formula & system & functional & remark & IR intensity per cell with the field normal to the surface [km/mol] \\
\hline
(101)-oriented alpha-cristobalite SiO2 with 4.9 Q3 Si-OH surface sites per nm² & band of the Si-O stretch of O bonded to Si and Zr (mixed with the Zr-O stretch of O bonded to Si and Zr; one mode per cell) at the reacting site after the step Zr-O-H* + HfCl4 → Zr-O-HfCl3* + HCl (earlier: ZrCl4 binds at O-H and loses Cl as HCl, then H2O replaces the grafted group's Cl with OH, releasing HCl (three times)), cell area 1.6 nm² & r²SCAN+rVV10 & not checked against measurements; the product may have lower forms & 400 \\
Si(100)-(2×1) with coadsorbed OH and H (one pair per dimer, all OH along one edge of the dimer row) & band of the symmetric Hf-Cl stretch of Cl bonded to Hf (mixed with the motion of the slab's own bonds; one mode per cell) at the reacting site after the step O-H* + O-HfCl3* → (O)2HfCl2* + HCl (earlier: HfCl4 binds at O-H and loses Cl as HCl), cell area 1.2 nm² & r²SCAN+rVV10 & not checked against measurements; the product may have lower forms; less sure, as it couples to atoms that were held & 18 \\